First-principles data

Formula	Space group	System	Method	Remark	Work function [eV]
BaCa3Pd	P63/mmc	(10-10) surface, 21.1 Å film	vdW-DF2	-	2.8
(100)-oriented tetragonal Ga<sub>2</sub>BAs<sub>3</sub> surface	No. 119	7.5 Å film	PBEsol	doubtful	4.7
(110)-oriented tetragonal Ta<sub>3</sub>In surface	No. 123	12.1 Å film	BLYP	-	4.0
Mg2Pd3Sb	-	(11-20) film, about 9 Å thick (on the ordered crystal's own axes)	PBEsol	-	4.2